Simulation summary

compound, symmetry, functional, theoretical smallest direct gap [eV]
BeKP, P-6m2, HSE06, 2.087